Computed values

gaseous TaF4(NCO) (name: tetrafluoro(isocyanato)tantalum) was studied in ωB97X-D3(BJ), where its energy of zero-point vibrations equals 0.609 eV, its lowest harmonic vibrational frequency equals 11 1/cm and its highest harmonic vibrational frequency equals 2374 1/cm.
Within TASK on r²SCAN geometries, Al-doped Si3Ge (P-4m2, 1.5×10²¹ cm⁻³, 4.17% of Si sites substituted) (ordered alloy, periodic array of neutral dopants, site beside 2 Si and 2 Ge, at the undoped r2SCAN lattice, site symmetry mm2, no spin-orbit coupling) (remark: the same calculation in HSE06 missed its lab check; another form is close in energy, and other methods may prefer it) is found to have a calculated doping-induced band gap change between the host-like band edges of -0.092 eV.
Within r²SCAN+rVV10, dicobalt hexacarbonyl tert-butylacetylene adsorbed on TiN(111), with a full layer of NH in the places of the next N (coverage 0.68 per nm², intact) (remark: not checked against measurements; an idealized termination) is found to have an adsorption energy (negative if bound) of -1.22 eV.
the aluminum–titanium neutral-atom pair in isolation (lowest electronic state found, relative to the separate atoms) was studied in scalar-relativistic LDA (remark: not checked against measurements), where its pair potential V(r) at r = 1 Å equals 67.91 eV, its pair potential V(r) at r = 1.1 Å equals 42.91 eV, its pair potential V(r) at r = 1.2 Å equals 26.89 eV, its pair potential V(r) at r = 1.3 Å equals 17.01 eV, its pair potential V(r) at r = 1.4 Å equals 10.70 eV and its pair potential V(r) at r = 1.5 Å equals 6.590 eV.
Within RPBE ΔSCF on r²SCAN+rVV10 geometries, a surface Ru atom (bonded to 9 Ru, and to Mg of the adsorbate; 0.1 Å below the adsorbate-free surface's top heavy atom; one of 2 alike) beside intact adsorbed MgCp2 on bare Ru(0001) (coverage 0.99 per nm²) (remark: its lab check passed, but had no case like this; partly dissociated, with a bond stretched by over 18%) is found to have a Ru 3d5/2 core-level binding energy relative to EF (calibrated against one experimental peak) of 279.50 eV and a ruthenium 3d5/2 core-electron binding energy shift (ΔCEBE) from the same level in the substrate of -0.49 eV.
An O atom (neighbours In at 2.03 Å (which has 6 O), In at 2.06 Å (6 O), In at 2.09 Å (6 O)) in amorphous In-Ga-Zn oxide (In:Ga:Zn = 3:1:1) (defect-free, quenched sample 2, 1 eV broadening, energy scale calibrated to ZnO's measured peak) was studied in LAK with a full core hole on r²SCAN geometries (remark: such values missed their lab check; a learned potential made the glass), where its O K-edge XANES onset energy at σ = 0.25 Mb equals 531.61 eV, its center of mass of the O K-edge XAS spectrum between 528 and 548 eV equals 538.36 eV, its O K-edge XAS peak position (1st of 2 peaks) equals 533.6 eV and its O K-edge absorption peak energy (2nd of 2 peaks) equals 538.2 eV.
Within HISS, carbon replacing oxygen in monoclinic Ga2O3 (on the O site with 3 Ga neighbours at a mean 1.91 Å, net spin 1 μB at charge +3 and 0 μB at charge +2, in a metastable form at charge +3) (remark: it has rearranged away from the named sites; one charge is never the lowest (negative U); the host also self-traps holes; such barriers missed their lab check, and real ones can be far lower) is found to have a classical barrier to hole trapping by the defect in charge state +2, from configuration-coordinate curves of 0.14 eV and a Marcus barrier for hole capture in charge state +2 of 0.08 eV.
Within r²SCAN+rVV10//rev-vdW-DF2, the reaction O2* → 2 O* on Co/Si-terminated CoSi2(110) (remark: the same calculation in rev-vdW-DF2 missed its lab check; it probably has a faster way to split) is found to have an Ea from the adsorbed reactant of 0.08 eV and an apparent activation energy relative to the gas-phase reactant of -3.03 eV.
the reaction AlHCl2* → AlHCl* + Cl* on Al/Ir-terminated IrAl(110) was studied in RPBE//rev-vdW-DF2 (remark: this method puts whole depositions too far uphill; a bond is so stretched that an adsorbate may be little more than its pieces), where its reaction energy for separately adsorbed reactants and products equals 0.33 eV.
the PClBr + Br⁺ dissociation channel of isolated PClBr2⁺ was studied in ωB97M-V//ωB97X-D3(BJ) (remark: not checked against measurements), where its energy of dissociation at 0 K equals 4.77 eV.
Within ωB97M-V//ωB97X-D3(BJ), gaseous BF3(thf) (name: trifluoro(tetrahydrofuran)boron) is found to have an O(2p) character of the hole left by vertical ionisation of 55 %, a H(1s) character of the hole left by vertical ionisation of 21 %, a C(2p) character of the hole left by vertical ionisation of 16 %, a F(2p) character of the hole left by vertical ionisation of 6 % and a root-mean-square (RMS) radius of the orbital from which the electron is removed in vertical ionization of 1.6 angstrom.
Germanium replacing silicon in orthorhombic PtSi (space group Pnma, orthorhombic) was studied in RPBE + defect scattering theory (remark: not checked against measurements; the crystal distorts easily, so it may depend on the cell), where its direction-averaged residual resistivity per atomic percent in the dilute limit equals 1.41 μΩ cm per at.%.
a wurtzite Al0.67Sc0.33N(0001) thin-film capacitor with its top and bottom Al(111) electrodes shorted together (12 cation planes thick, ordered alloy with zigzag chains of the rarer cation, fcc Al strained to fit the film, abrupt single-domain model) was studied in r²SCAN+rVV10 (remark: the same calculation in HSE06 missed its lab check; an electrode reconstructed), where its electron SBH at the interface on the tail side of the polarization vector equals 0.91 eV, its n-type Schottky barrier with polarisation pointing towards the interface equals 1.12 eV, its hole SBH at the interface on the tail side of the polarization vector equals 2.41 eV and its hole Schottky barrier height with polarization pointing toward the interface equals 2.20 eV.
the reaction SiN(CH3)2* → N(CH3)2* + Si* on Si-terminated tetragonal WSi2(112) was studied in harmonic transition-state theory on r²SCAN+rVV10//rev-vdW-DF2 (remark: the same calculation in rev-vdW-DF2 missed its lab check on barriers; no saddle, as the path falls straight to the products), where its log10 of the reverse rate constant in s⁻¹ at 300 °C, per site at unit coverages equals 7.6.
cleavage of the SeCl–H bond in gas-phase SeHCl was studied in B2GP-PLYP-D3(BJ)//ωB97X-D3(BJ) (remark: not checked against measurements), where its bond dissociation energy (BDE) at 0 K equals 2.91 eV.
Within r2SCAN meta-GGA, an O atom (bonded to 2 In, 1 Ga and 1 Zn; 3.59 Å from the defect) at interstitial H (charge -1; as a hydroxyl; nearest metals Ga at 2.5 Å, Ga at 2.7 Å, In at 2.8 Å, Ga at 3.2 Å and Zn at 3.2 Å) in non-crystalline InGaZnO4 (remark: such values missed their lab check; a learned potential made the glass; it may ionize in a larger cell; metals trap two of the electrons, and in HSE06 such forms are almost never as stable as charge +1; includes a lasting rearrangement of the glass) is found to have a ¹⁷O quadrupolar coupling constant C_Q of 2.63 MHz and an electric-field-gradient (EFG) asymmetry η of 0.83.
Within r²SCAN + Landauer transport, Ni at the Σ5 (310)[001] symmetric tilt grain boundary in bcc Mo (substituting for Mo, 6.37 solute atoms per nm²) (remark: this method missed its lab check on pure metals' clean boundaries; the solute changed the boundary's structure) is found to have an increase in resistance-area product over the clean boundary of 0.239 fΩ m², a RA product of 0.905 fΩ m², a mean probability of electron backscattering at the interface of 52.6 % and a specific Landauer conductance (per unit area) of 0.5816 ×10¹⁵ S/m².
Within r2SCAN meta-GGA, Al at the Σ5 (001) twist grain boundary in fcc Cu (substituting for Cu, 3.13 solute atoms per nm²) is found to have a shortest Al–Cu interatomic distance of 2.63 angstrom, a q_Bader(Al solute) of 1.47 e and an additional expansion perpendicular to the boundary plane vs. the clean boundary of 0.06 angstrom.
Within harmonic transition-state theory on rev-vdW-DF2, the dissociation of adsorbed OOH into adsorbed O2 and H on Rh(111) (remark: this method missed its lab check on barriers; a bond is so stretched that an adsorbate may be little more than its pieces; the barrier may be far too high, as the path may not begin at the reactant's lowest pose; only an estimate, as no saddle converged) is found to have a log10 of the forward rate coefficient in s⁻¹ at 200 °C of 8.6, a log10 of the forward rate coefficient in s⁻¹ at 300 °C of 9.0 and a log10 of the forward rate coefficient in s⁻¹ at 400 °C of 9.3.
adsorbed RuO4 on Si(111):CH3 with every surface Si site bearing one CH3 (coverage 0.87 per nm², intact) was studied in rev-vdW-DF2//r²SCAN+rVV10 (remark: not checked against measurements; the gap nearly closes, so it's sensitive to the cell and method; at best metastable, as a reacted form is lower in r2SCAN+rVV10), where its adsorption energy (negative if bound) equals -0.52 eV.
the gas-phase ion-pair formation e⁻ + HCOOMe → CH2OCHO⁺ + H⁻ + e⁻ (parent molecule: methyl formate) was studied in B2GP-PLYP-D3(BJ)//ωB97X-D3(BJ) (remark: not checked against measurements), where its thermochemical reaction threshold ΔE(0 K) equals 11.41 eV.
the ionizing collision of an electron with a free C2F5I molecule producing CF3CFI + F⁺ + 2e (parent molecule: pentafluoroiodoethane) was studied in ωB97M-V//ωB97X-D3(BJ), where its thermochemical reaction threshold ΔE(0 K) equals 22.33 eV.
an adatom of Cl on free-standing monolayer MoSi2N4 was studied in r²SCAN+rVV10+SOC (remark: such values missed their lab check), where its E(+1/0) - E_VBM equals -0.20 eV, its E_CBM - E(+1/0) equals 2.11 eV, its position of the +1/0 defect transition level relative to E_vac equals -5.68 eV, its E(0/-1) - E_VBM equals 0.63 eV, its E_CBM - E(0/-1) equals 1.27 eV and its position of the 0/-1 defect transition level relative to E_vac equals -4.84 eV.
Within DD-PBE0, one excess H2O in molecular or dissociated (2 OH) form in a-InGaZnO (In/Ga/Zn = 1/2/1) (at a site beside a void where it rests at charge 0 as two hydroxyls, with O bonded to In at 2.12 Å, In at 2.13 Å, and O bonded to Ga at 1.92 Å, Ga at 1.99 Å, Fermi level at the conduction band minimum, against water vapour) (remark: a learned potential made the glass; not checked against measurements, and a related check on crystals missed; without dispersion; one site in one model; includes a lasting rearrangement of the glass) is found to have an E_form, charge state 0 of -1.28 eV.